Calculated properties

Sn4Se5S3 [P1] was studied in PET-MAD-S 1.6 (machine-learned potential), where its formation energy referenced to the I-42d phases of SnS2 and SnSe2 equals 1.882 meV per atom.